transition-state theory on r2SCAN+rVV10 (no better than guessing on published processes) gives the initial uptake of tetrakis(tert-butoxo)hafnium after the inhibitor butylphosphonic acid (100 Pa; a full layer wherever it stays) on bare Cu(111) versus amorphous HfO2 with 6.7 OH per nm² (precursor at 10 Pa) (remark: this method missed its lab check on sticking probabilities; first steps on ideal surfaces, not a film's selectivity; one patch of a glass that a learned potential made; this approach missed its lab check on selectivity; uptake on Cu(111) is rough; uptake on HfO2 is rough) a log10(R_Cu(111)/R_HfO$_{2}$) for uptake at 150 °C of -28.3, a log10(R_Cu(111)/R_HfO$_{2}$) for uptake at 250 °C of -22.6 and a log10(R_Cu(111)/R_HfO$_{2}$) for uptake at 350 °C of -18.8.